Computed values

When a-Hf$_{0.50}$Si$_{0.50}$/Si contact sample 3 with interstitial B in the film (site 2, neighbors: 3 Hf, 5 Si) is calculated with r2SCAN, the ΔV on dopant incorporation is 2.13 Å³, the residual ΔE after dopant removal is 0.00058 eV and the absolute residual volume change after dopant removal is 0.18 Å³.

When the P_Si defect coordinated to 2 Ge and 2 Si at site 1 in plane 1 of Si$_{0.5}$Ge$_{0.5}$/a-Ti$_{0.33}$(Si,Ge)0.67 junction sample 2 is calculated with r2SCAN, the ΔV on dopant incorporation is -1.43 Å³, the residual ΔE after dopant removal is 0.00038 eV and the absolute residual volume change after dopant removal is 0.026 Å³.

When Sb substituting for Si in plane 3 (site 3, 4 Si neighbors) at the a-Ni$_{0.50}$Si$_{0.50}$/Si interface, sample 4 is calculated with r2SCAN, the ΔV on dopant incorporation is 8.53 Å³, the residual ΔE after dopant removal is 0.00079 eV and the absolute residual volume change after dopant removal is 0.060 Å³.

We ran r2SCAN on the S_Si defect coordinated to 2 Ge and 2 Si at site 1 in plane 1 of Si$_{0.5}$Ge$_{0.5}$/a-Ti$_{0.50}$(Si,Ge)0.50 junction sample 11 and found that its ΔV on dopant incorporation is -0.559 Å³, its residual ΔE after dopant removal is 0.00018 eV and its absolute residual volume change after dopant removal is 0.085 Å³.

We ran r2SCAN on the P impurity occupying Si site 1 in the amorphous Ni$_{0.50}$Si$_{0.50}$ contact film on Si (sample 2, neighbouring atoms: 3 Ni and 4 Si) and found that its ΔV on dopant incorporation is 5.95 Å³, its residual ΔE after dopant removal is 0.0027 eV and its absolute residual volume change after dopant removal is 0.062 Å³.

When a-Ti$_{0.62}$(Si,Ge)0.38/Si$_{0.5}$Ge$_{0.5}$ interface model 1 with C_Ge in plane 3 (site 3, first shell of 2 Ge and 2 Si) is calculated with r2SCAN, the ΔV on dopant incorporation is -16.7 Å³, the residual ΔE after dopant removal is 0.00069 eV and the absolute residual volume change after dopant removal is 0.34 Å³.

We ran r2SCAN on the Ga_Si defect coordinated to 2 Ge and 2 Si at site 1 in plane 3 of Si$_{0.5}$Ge$_{0.5}$/a-Ti$_{0.62}$(Si,Ge)0.38 junction sample 1 and found that its ΔV on dopant incorporation is 1.55 Å³, its residual ΔE after dopant removal is 9e-05 eV and its absolute residual volume change after dopant removal is 0.029 Å³.

We ran r2SCAN on the Al_Si defect coordinated to 2 Ge and 2 Si at site 1 in plane 2 of Si$_{0.5}$Ge$_{0.5}$/a-Ti$_{0.33}$(Si,Ge)0.67 junction sample 3 and found that its ΔV on dopant incorporation is 1.74 Å³, its residual ΔE after dopant removal is 0.00051 eV and its absolute residual volume change after dopant removal is 0.18 Å³.

When Sb_Si at the a-Ti$_{0.50}$Si$_{0.50}$/Si interface (wide sample 9, layer 1, site 2, nearest neighbors: 1 Ti, 4 Si) is calculated with r2SCAN, the ΔV on dopant incorporation is 5.74 Å³, the residual ΔE after dopant removal is -0.046 eV and the absolute residual volume change after dopant removal is 2.0 Å³.

When Ga substituting for Si in plane 5 (site 3, 4 Si neighbors) at the a-Ti$_{0.50}$Si$_{0.50}$/Si interface, sample 8 is calculated with r2SCAN, the ΔV on dopant incorporation is 0.552 Å³, the residual ΔE after dopant removal is 0.00033 eV and the absolute residual volume change after dopant removal is 0.12 Å³.

When B for Si in plane 4 (site 1, with 4 Si as neighbours) at a contact of amorphous Co0.50Si0.50 on Si, sample 3 is calculated with r2SCAN, the ΔV on dopant incorporation is -10.4 Å³, the residual ΔE after dopant removal is -0.021 eV and the absolute residual volume change after dopant removal is 0.81 Å³.

We ran r2SCAN on the B-doped a-Ti$_{0.33}$(Si,Ge)0.67/Si$_{0.5}$Ge$_{0.5}$ contact (sample 4, dopant on Ge site 5 of the film, next to 3 Ti, 2 Ge and 1 Si) and found that its ΔV on dopant incorporation is -2.70 Å³, its residual ΔE after dopant removal is 0.00029 eV and its absolute residual volume change after dopant removal is 0.23 Å³.